{"compound": "MnTe", "space_group": "#194", "method": "DFT-LDA", "magnetization M [μB/atom]": 0.80}
{"compound": "CaFeF4", "space_group": "I4/mcm", "method": "r2SCAN meta-GGA", "magnetization M [μB/atom]": 0.67}